Simulation summary

## otherwise H-terminated Si(001)-(2×1) with nonrebonded SB steps, reaction SiH2(g) → SiH2* (addition to dangling bonds; the Si atom bridges the two sites) at two neighbouring atoms of a step's edge (bare Si and bare Si), cell cross-section 4.73 nm² parallel to the surface
RPBE//r2SCAN+rVV10 results
remark: not checked against measurements; a structure isn't fully relaxed; its electronic state is in doubt; one of the step's bonds has already formed
energy of adsorption before reaction, with negative values for bound states: -2.03 eV

## amorphous SiO₂ with a surface OH concentration of 4.1 per nm², reaction O-H* + SiH2(NEt2)2 → O-SiH2(NEt2)* + HNEt2 (first ligand exchange), cell cross-section 1.45 nm² parallel to the surface
rev-vdW-DF2//r2SCAN+rVV10 results
remark: not checked against measurements; one patch of a glass that a learned potential made
energy of adsorption before reaction, with negative values for bound states: -1.13 eV
E_rxn (separated products vs. separated reactants): -1.10 eV
best-site reaction energy including product desorption, from separated reactants to separated products (best of the sites found): -1.30 eV